Simulation summary

With mBEEF, we obtain for ordered Al₀.₈Ga₀.₂P₀.₄As₀.₆ [Cm, #8] (remark: doubtful: it includes the strain energy of another functional's geometry) an E_mix (ref. Al₅P₂As₃ and Ga₅P₂As₃, both Imm2) of 0.253 meV/atom. Calculations on BaSrNiPtPb₆ [Amm2, #38] with PBEsol yield a near-Fermi-level density of states (DOS, window half-width ≈ 0.4 eV) of 0.427 states/eV per atom, a Hill shear modulus of 13.49 GPa, a modulus of elasticity (Hill average) of 37.47 GPa, a largest normal-mode wavenumber at the simulation cell's Brillouin-zone center of 190.1 cm^-1, an E_mix (ref. BaSrPt₂Pb₆ and BaSrNi₂Pb₆, both Amm2) of 0.440 meV/atom and a ν_VRH of 0.388. With HSE06, we obtain for a (112̄0)-oriented Sr₂RhGa surface [R3m, #160] (film thickness 4.3 Å) a calculated E_g of 0.00 eV. With r²SCAN, we obtain for a neutral Nb_Ta center (site 2 of 3) in Ta₆NbWC₈ [Immm, #71] (32-atom supercell) a near-Fermi-level density of states (DOS, window half-width ≈ 0.4 eV) of 0.333 states/eV per atom. With r²SCAN, we obtain for the (100) surface of HfNb6Mo2 [C2/m] (9.8 Å film) an average nearest-neighbour interatomic distance of 2.706 angstrom, a z_max − z_min of the slab's atomic positions of 8.253 angstrom and a separation of the closest pair of atoms of 2.509 angstrom. Calculations on Sc₆RhAs₂ [P31m, #157] with r²SCAN+SOC yield a near-Fermi-level density of states (DOS, window half-width ≈ 0.4 eV) of 1.079 states/eV per atom. With r²SCAN, we obtain for a neutral P-on-In antisite (site 2 of 8) in In8P3As5 [R3m] (48-atom cell) an average outward displacement of the defect's nearest neighbors of -0.107 angstrom and a displacement d_max of the most displaced host atom of 0.127 angstrom. With LDA, we obtain for a neutral Hᵢ center in TaWV₂S₈ [P6̄m2, #187] (36-atom supercell) a near-Fermi-level density of states (DOS, window half-width ≈ 0.4 eV) of 0.503 states/eV per atom, a spin polarization near the Fermi level of -1.89 %, a total spin moment m_s of the cell of 1.463 μB and a largest single-site spin moment (m_max) of 0.478 μB. With LDA, we obtain for a (110)-oriented ScNbRuRh surface [F4̄3m, #216] (film thickness 8.9 Å) an E_vac − E_F of 4.00 eV. Calculations on a W_Hf center in hexagonal HfB₂ (1 in every 8 substituted) with rev-vdW-DF2 (remark: doubtful: it includes the strain energy of another functional's geometry) yield a substitution energy of 2.76 eV. With LDA, we obtain for a neutral As_Te center (3-fold site) in As₁₀Te₃ [R3̄m, #166] (52-atom simulation cell, As-rich chemical potentials) (remark: doubtful: it includes the strain energy of another functional's geometry) an E_form of 0.20 eV. Calculations on a neutral V_Sn center in HfSnTe₄ [Cmc2₁, #36] (36-atom supercell) with r²SCAN+D3(BJ) yield an average outward displacement of the defect's nearest neighbors of -0.073 angstrom and a displacement d_max of the most displaced host atom of 0.234 angstrom. With HISS+SOC, we obtain for the (11-20) surface of IrF3 [R-3c] (4.9 Å film) a CBM depth below vacuum of 4.99 eV. With r²SCAN, we obtain for Si substituting for Al (5-fold site) in Ca2MgZn4Al3 [C222] (1 in 9) a near-Fermi-level density of states (DOS, window half-width ≈ 0.4 eV) of 0.380 states/eV per atom. Calculations on a (101̄0)-oriented Nb₂CrFe₃ surface [P6₃/mmc, #194] (film thickness 12.5 Å) with BEEF-vdW (remark: doubtful) yield a magnetization M of 0.52 μ_B/atom. With r²SCAN, we obtain for Fe2Al [I41/amd] (remark: doubtful: the cell is unstable against strain in DFT) a c11 of 153.3 GPa, a c12 of 166.1 GPa, a c13 of 128.3 GPa, a c33 of 174.2 GPa and a c44 of 107.8 GPa. With HSE06, we obtain for a Sn_V center (site 2 of 2) in HfV₂MoO₁₀ [Pmn2₁, #31] (1 in every 4 substituted) a calculated gap between the highest occupied and lowest unoccupied levels of 1.979 eV, a total spin moment m_s of the cell of 1 μB and a largest single-site spin moment (m_max) of 0.782 μB. Calculations on ordered YGa₀.₇₅Al₀.₂₅ [Pmm2, #25] with LDA yield a near-Fermi-level density of states (DOS, window half-width ≈ 0.4 eV) of 0.876 states/eV per atom. With LDA, we obtain for Co3PtAl4 [R3] a near-Fermi-level density of states (DOS, window half-width ≈ 0.4 eV) of 0.829 states/eV per atom and a largest single-site spin moment (m_max) of 0.000 μB. Calculations on Mo substituting for Ti in Ti2InAl [P4/mmm] (1 in 16) with PBEsol yield a substitution energy of 0.71 eV. With vdW-DF3-opt2, we obtain for NiPdTl₁₂ [I4/mmm, #139] a near-Fermi-level density of states (DOS, window half-width ≈ 0.4 eV) of 0.510 states/eV per atom. Calculations on a (001)-oriented MgScPt surface [Pnma, #62] (film thickness 4.1 Å) with PBEsol yield a surface energy γ of 1.15 J/m^2. Calculations on CsLiTiF6 [P312] with PET-MAD-S 1.6 (machine-learned potential) yield a bulk modulus K of 28 GPa. Calculations on La₃GeSe₂ [Immm, #71] with r²SCAN yield a near-Fermi-level density of states (DOS, window half-width ≈ 0.4 eV) of 0.351 states/eV per atom. With PBEsol, we obtain for a (110)-oriented AgAt surface [F4̄3m, #216] (film thickness 7.0 Å) a CBM depth below vacuum of 3.78 eV. Calculations on the (100) surface of PdIn2 [Fddd] (8.2 Å film) with vdW-DF-cx yield an E_vac − E_F of 3.97 eV. Calculations on Sc2VRh5B2 [P4/mbm] with r²SCAN+rVV10 yield a near-Fermi-level density of states (DOS, window half-width ≈ 0.4 eV) of 0.390 states/eV per atom, a spin polarization near the Fermi level of 39.02 % and a largest single-site spin moment (m_max) of 1.323 μB. Calculations on a (100)-oriented ordered Ga₀.₆Al₀.₄P₀.₆Sb₀.₄ surface [Imm2, #44] (film thickness 8.1 Å) with optPBE-vdW yield a CBM depth below vacuum of 4.25 eV. Calculations on YScInAl [P4mm, #99] with r²SCAN yield a lattice parameter a of 3.558 angstrom and a lattice constant c of 7.202 angstrom. Calculations on a neutral V_Ti center (next to 5 C and 1 N) in Ti₂NbC₂N [I4mm, #107] (supercell size: 30 atoms, reference: pure elements) with HSE06 (remark: doubtful: it includes the strain energy of another functional's geometry) yield an E_form of 6.40 eV. Calculations on a Pt_Si center in Hf₃Si₂ [P4/mbm, #127] (1 in every 12 substituted) with vdW-DF2 yield a substitution energy of -0.25 eV. Calculations on a Co_Mo center in WC-type MoC (1 in every 18 substituted) with PET-OMat-S (machine-learned potential) yield a substitution energy of 2.37 eV.